Task: estimate the r2SCAN result for orthorhombic Ag3 Cd4 (No. 71).
Answer: permittivity at 633 nm (ε1) -17 and permittivity at 633 nm (ε2) 16

Q: What does r2SCAN give for orthorhombic Ni2 P1 Pt1 (No. 63)?
A: The permittivity at 633 nm (ε1) is -2.5 and the permittivity at 633 nm (ε2) is 20.

Task: estimate the r2SCAN result for orthorhombic Pd2 Rh3 Ta3 (No. 47).
Answer: permittivity at 633 nm (ε1) 0.34 and permittivity at 633 nm (ε2) 34

Q: What does r2SCAN+rVV10 give for Ta3Te2 (I4/mmm)?
A: The permittivity at 633 nm (ε1) is 3.7 and the permittivity at 633 nm (ε2) is 17.

Q: What does r2SCAN give for tetragonal Fe1 Rh2 Zr3 (No. 123)?
A: The permittivity at 633 nm (ε1) is -0.41 and the permittivity at 633 nm (ε2) is 18.

Q: What does r2SCAN give for tetragonal Ba1 Ge1 Pd1 Si2 (No. 107)?
A: The permittivity at 633 nm (ε1) is 2.5 and the permittivity at 633 nm (ε2) is 13.

Task: estimate the r2SCAN result for orthorhombic Pd2 Pt5 Zr1 (No. 69).
Answer: permittivity at 633 nm (ε1) -9.2 and permittivity at 633 nm (ε2) 30

Task: estimate the r2SCAN result for hexagonal Cu1 Pd2 Zn3 Zr3 (No. 189).
Answer: permittivity at 633 nm (ε1) -4.0 and permittivity at 633 nm (ε2) 26

Q: What does r2SCAN give for tetragonal Eu1 Fe2 P2 (No. 139)?
A: The permittivity at 633 nm (ε1) is 3.4 and the permittivity at 633 nm (ε2) is 20.

Q: What does r2SCAN give for tetragonal Ba1 In7 (No. 123)?
A: The permittivity at 633 nm (ε1) is -3.2 and the permittivity at 633 nm (ε2) is 27.

Task: estimate the r2SCAN result for CoZnGe (P42/mmc).
Answer: permittivity at 633 nm (ε1) 3.7 and permittivity at 633 nm (ε2) 6.4

Q: What does r2SCAN give for tetragonal Ag2 Ba1 Ge1 Sn1 (No. 107)?
A: The permittivity at 633 nm (ε1) is 3.3 and the permittivity at 633 nm (ε2) is 12.

Task: estimate the r2SCAN result for CaCu2Sb2 (I4/mmm).
Answer: permittivity at 633 nm (ε1) 3.4 and permittivity at 633 nm (ε2) 10

Q: What does r2SCAN give for monoclinic Ca2 In1 Si1 (No. 11)?
A: The permittivity at 633 nm (ε1) is 7.8 and the permittivity at 633 nm (ε2) is 17.

Q: What does r2SCAN give for rhombohedral Ga1 Rh1 Sc4 Zn2 (No. 166)?
A: The permittivity at 633 nm (ε1) is 0.80 and the permittivity at 633 nm (ε2) is 15.

Q: What does r2SCAN give for orthorhombic Mn5 P2 Si1 (No. 71)?
A: The permittivity at 633 nm (ε1) is 0.20 and the permittivity at 633 nm (ε2) is 19.